DFT results

rVV10 run on triclinic Mo2Nb2S5Se3 (P1), point defect P_Se (site 1 of 3), 1 out of 6 finished: DOS within ~0.4 eV of EF = 0.601 states/eV per atom
LDA run on rhombohedral Y8As4PSe3 (R-3m), neutral point defect P_As (site 1 of 2), simulation box of 32 atoms finished: DOS within ~0.4 eV of EF = 0.295 states/eV per atom